At the r2SCAN+rVV10 with the gap of G0W0 from r2SCAN, with independent particles level, TeZn (gap: G0W0, wavelength: 193, period: 100, width: 30, height: 150) shows a film's refractive index n at 193 nm of 1.86 and a film's extinction coefficient k at 193 nm of 2.49.